Calculated properties

gas-phase ligand exchange between HfI₄ and GeH₄ to form HfHI₃ and GeH₃I by PW6B95-D3(BJ)//ωB97X-D3(BJ) (remark: not checked against measurements) → reaction enthalpy at 298 K 118.1 kJ/mol
gas-phase ligand exchange WOF4 + Al(N(CH3)2)3 → WO(N(CH3)2)F3 + Al(N(CH3)2)2F by PBE0-D3(BJ)//ωB97X-D3(BJ) (remark: not checked against measurements) → reaction enthalpy at 298 K -81.2 kJ/mol
gas-phase ligand exchange Ti(N(CH3)2)2Cl2 + Al(CH3)3 → Ti(N(CH3)2)2(CH3)Cl + Al(CH3)2Cl by r2SCAN-D4//ωB97X-D3(BJ) (remark: not checked against measurements) → reaction enthalpy at 298 K 26.4 kJ/mol
the gas-phase abstraction Si(CH3)4 + Br → Si(CH2)(CH3)3 + HBr by PBE0-D3(BJ)//ωB97X-D3(BJ) → reaction enthalpy at 298 K 54.1 kJ/mol
gas-phase ligand exchange via proton transfer IrCl₃ + (CH₃)₃CNH₂ → Ir((CH₃)₃CNH)Cl₂ + HCl by ωB97M-V//ωB97X-D3(BJ) (remark: this method missed its lab check on transition metals' reaction enthalpies; strong spin-orbit coupling is left out) → reaction enthalpy at 298 K -50.4 kJ/mol, Gibbs energy of reaction at 100 °C and 1 bar -35.0 kJ/mol, Gibbs energy of reaction at 200 °C and 1 bar -30.3 kJ/mol, Gibbs energy of reaction at 300 °C and 1 bar -25.7 kJ/mol, Gibbs energy of reaction at 400 °C and 1 bar -21.0 kJ/mol
gas-phase formation of Al(CH₃CH₂O)(CH₃)₂ and H₂ from AlH(CH₃)₂ and CH₃CH₂OH by protonolysis by PBE0-D3(BJ)//ωB97X-D3(BJ) → reaction enthalpy at 298 K -126.3 kJ/mol
gas-phase formation of RhH₂F₄ and HF from RhHF₅ and H₂ by protonolysis by PBE0-D3(BJ)//ωB97X-D3(BJ) (remark: the same calculation in ωB97M-V missed its lab check on transition metals' reaction enthalpies; a species has a lower, rearranged form; a species is a high-lying quartet, not what would really form) → reaction enthalpy at 298 K -78.0 kJ/mol
gas-phase ligand exchange Co(tmeda)Cl2 + AlI3 → Co(tmeda)ClI + AlClI2, tmeda: tetramethylethylenediamine by r2SCAN-D4//ωB97X-D3(BJ) (remark: not checked against measurements) → reaction enthalpy at 298 K -26.5 kJ/mol
gas-phase formation of WCl₂F₄ and HF from WClF₅ and HCl by protonolysis by CCSD(T)//ωB97X-D3(BJ) (remark: the same calculation in ωB97M-V missed its lab check on transition metals' reaction enthalpies) → reaction enthalpy at 298 K 32.0 kJ/mol
the gas-phase protolysis B(CH3)3 + CH3OH → B(CH3)2(OCH3) + CH4 by ωB97M-V//ωB97X-D3(BJ) → reaction enthalpy at 298 K -143.2 kJ/mol, Gibbs energy of reaction at 100 °C and 1 bar -133.8 kJ/mol, Gibbs energy of reaction at 200 °C and 1 bar -131.5 kJ/mol, Gibbs energy of reaction at 300 °C and 1 bar -129.3 kJ/mol, Gibbs energy of reaction at 400 °C and 1 bar -127.1 kJ/mol
the gas-phase ligand exchange TiBr4 + GeH4 → TiHBr3 + GeH3Br by PBE0-D3(BJ)//ωB97X-D3(BJ) (remark: not checked against measurements) → reaction enthalpy at 298 K 103.6 kJ/mol
gas-phase formation of InI₃ and HF from InFI₂ and HI by protonolysis by r2SCAN-D4//ωB97X-D3(BJ) → reaction enthalpy at 298 K -73.8 kJ/mol
the gas-phase ligand exchange SiBr3CH3 + Al(CH3)3 → SiBr2(CH3)2 + Al(CH3)2Br by PBE0-D3(BJ)//ωB97X-D3(BJ) (remark: not checked against measurements) → reaction enthalpy at 298 K -95.9 kJ/mol
the gas-phase protolysis TaI5 + CH3CH(CH3)OH → Ta(CH3CH(CH3)O)I4 + HI by r2SCAN-D4//ωB97X-D3(BJ) (remark: the same calculation in ωB97M-V missed its lab check on transition metals' reaction enthalpies) → reaction enthalpy at 298 K -65.1 kJ/mol
the gas-phase ligand exchange TaH2Cl3 + SiH4 → TaH3Cl2 + SiH3Cl by ωB97M-V//ωB97X-D3(BJ) (remark: not checked against measurements) → reaction enthalpy at 298 K 57.7 kJ/mol, Gibbs energy of reaction at 100 °C and 1 bar 49.3 kJ/mol, Gibbs energy of reaction at 200 °C and 1 bar 46.8 kJ/mol, Gibbs energy of reaction at 300 °C and 1 bar 44.1 kJ/mol, Gibbs energy of reaction at 400 °C and 1 bar 41.5 kJ/mol
gas-phase formation of Ta(NH₂)₄Br and HBr from Ta(NH₂)₃Br₂ and NH₃ by protonolysis by r2SCAN-D4//ωB97X-D3(BJ) (remark: the same calculation in ωB97M-V missed its lab check on transition metals' reaction enthalpies) → reaction enthalpy at 298 K 67.3 kJ/mol
gas-phase ligand exchange between Ir(CH₃)F₅ and Al(CH₃)₃ to form Ir(CH₃)₂F₄ and Al(CH₃)₂F by PW6B95-D3(BJ)//ωB97X-D3(BJ) (remark: not checked against measurements; strong spin-orbit coupling is left out) → reaction enthalpy at 298 K -298.4 kJ/mol
homogeneous gas reaction in which CoCl₂ oxidatively adds SiH₂Cl₂ to afford CoH(SiHCl₂)Cl₂ by PBE0-D3(BJ)//ωB97X-D3(BJ) (remark: the same calculation in ωB97M-V missed its lab check on transition metals' reaction enthalpies; a species has a lower, rearranged form) → reaction enthalpy at 298 K 206.5 kJ/mol
gas-phase ligand exchange between Rh(CH₂CHCH₂)₃ and TiCl₄ to form Rh(CH₂CHCH₂)₂Cl and Ti(CH₂CHCH₂)Cl₃ by PBE0-D3(BJ)//ωB97X-D3(BJ) (remark: not checked against measurements) → reaction enthalpy at 298 K 80.9 kJ/mol
WOF₄ + SiH₃N(CH₃)₂ → WO(N(CH₃)₂)F₃ + SiH₃F (ligand exchange, gas phase) by ωB97M-V//ωB97X-D3(BJ) (remark: not checked against measurements) → reaction enthalpy at 298 K -49.6 kJ/mol, Gibbs energy of reaction at 100 °C and 1 bar -48.2 kJ/mol, Gibbs energy of reaction at 200 °C and 1 bar -47.1 kJ/mol, Gibbs energy of reaction at 300 °C and 1 bar -45.9 kJ/mol, Gibbs energy of reaction at 400 °C and 1 bar -44.5 kJ/mol
gas-phase reaction Mo(CO)5 + SiH3NHSiH3 → MoH(N(SiH3)2)(CO)5, second reactant: a molecular model of an imide bridge; surface modeled: silicon nitride by ωB97M-V//ωB97X-D3(BJ) (remark: not checked against measurements; the path may end in a higher isomer of the product) → reaction enthalpy at 298 K 10.1 kJ/mol, Gibbs energy of reaction at 100 °C and 1 bar 76.3 kJ/mol, Gibbs energy of reaction at 200 °C and 1 bar 93.8 kJ/mol, Gibbs energy of reaction at 300 °C and 1 bar 111.0 kJ/mol, Gibbs energy of reaction at 400 °C and 1 bar 128.0 kJ/mol
gas-phase reaction MoO2(acac)2 + SiH3NHSiH3 → MoO(N(SiH3)2)(acac)2(OH), second reactant: a molecular model of an imide bridge; surface modeled: silicon nitride; acac: acetylacetonate by r2SCAN-D4//ωB97X-D3(BJ) (remark: not checked against measurements) → reaction enthalpy at 298 K 22.4 kJ/mol
the gas-phase insertion SiF4 + SiHCl → SiHClFSiF3 by PBE0-D3(BJ)//ωB97X-D3(BJ) → reaction enthalpy at 298 K -170.6 kJ/mol
the gas-phase ligand exchange In(CH3)3 + Si(CH3)3(N(CH3)2) → In(N(CH3)2)(CH3)2 + Si(CH3)4 by PBE0-D3(BJ)//ωB97X-D3(BJ) (remark: not checked against measurements) → reaction enthalpy at 298 K 9.5 kJ/mol
gas-phase protolysis Ni(tmeda)ClF + HF → Ni(tmeda)F2 + HCl, tmeda: tetramethylethylenediamine by PW6B95-D3(BJ)//ωB97X-D3(BJ) (remark: the same calculation in ωB97M-V missed its lab check on transition metals' reaction enthalpies) → reaction enthalpy at 298 K 59.0 kJ/mol
gas-phase formation of Hf(CH₃O)₂I₂ and HI from Hf(CH₃O)I₃ and CH₃OH by protonolysis by r2SCAN-D4//ωB97X-D3(BJ) (remark: the same calculation in ωB97M-V missed its lab check on transition metals' reaction enthalpies) → reaction enthalpy at 298 K -9.7 kJ/mol
gas-phase protolysis WH2Cp2 + HBr → WHCp2Br + H2 by ωB97M-V//ωB97X-D3(BJ) (remark: this method missed its lab check on transition metals' reaction enthalpies) → reaction enthalpy at 298 K -68.3 kJ/mol, Gibbs energy of reaction at 100 °C and 1 bar -58.9 kJ/mol, Gibbs energy of reaction at 200 °C and 1 bar -56.5 kJ/mol, Gibbs energy of reaction at 300 °C and 1 bar -54.2 kJ/mol, Gibbs energy of reaction at 400 °C and 1 bar -52.0 kJ/mol
gas-phase protolysis Pt(MeCp)(CH3)3 + (CH3)2NNH2 → Pt(CH3N(CH3)NH)(MeCp)(CH3)2 + CH4 by ωB97M-V//ωB97X-D3(BJ) (remark: this method missed its lab check on transition metals' reaction enthalpies) → reaction enthalpy at 298 K 5.7 kJ/mol, Gibbs energy of reaction at 100 °C and 1 bar 26.6 kJ/mol, Gibbs energy of reaction at 200 °C and 1 bar 32.1 kJ/mol, Gibbs energy of reaction at 300 °C and 1 bar 37.5 kJ/mol, Gibbs energy of reaction at 400 °C and 1 bar 42.9 kJ/mol
gas-phase formation of Al(NH₂)₂F and HF from Al(NH₂)F₂ and NH₃ by protonolysis by PW6B95-D3(BJ)//ωB97X-D3(BJ) → reaction enthalpy at 298 K 92.2 kJ/mol
gas-phase formation of In(OOH)Cl₂ and HCl from InCl₃ and H₂O₂ by protonolysis by PW6B95-D3(BJ)//ωB97X-D3(BJ) → reaction enthalpy at 298 K 82.8 kJ/mol
gas-phase protolysis NbH3Cp2 + HCl → NbH2Cp2Cl + H2 by r2SCAN-D4//ωB97X-D3(BJ) (remark: the same calculation in ωB97M-V missed its lab check on transition metals' reaction enthalpies) → reaction enthalpy at 298 K -72.1 kJ/mol
gas-phase ligand exchange via proton transfer Al(CH₃)₂Cl + HN(CH₃)₂ → Al(N(CH₃)₂)(CH₃)Cl + CH₄ by r2SCAN-D4//ωB97X-D3(BJ) → reaction enthalpy at 298 K -97.7 kJ/mol